Simulation summary

r2SCAN+D3(BJ)-ATM+SOC run on Sc4TiSb5 (#139), (100) facet, 8.1 Å thick finished: density of states within about 0.2 eV of the Fermi energy = 0.476 states/eV per atom
DFT (PBEsol) run on UPTe (#139), (100) facet, 6.0 Å thick finished: density of states within about 0.2 eV of the Fermi energy = 2.145 states/eV per atom, spin polarization P close to the Fermi level = 94.91 %, highest spin magnetic moment among all atomic sites = 1.855 Bohr magnetons